Task: estimate the DFT-PBEsol result for BaLaNaS3 (Cmcm, No. 63).
Answer: orientationally averaged effective hole mass (harmonic average) 1.044 m_0 and highest Γ-point phonon frequency of the simulation cell 304.9 cm-1

Task: estimate the DFT (LDA) result for Mg2In2Se5 (P-3m1).
Answer: orientationally averaged effective hole mass (harmonic average) 0.366 m_0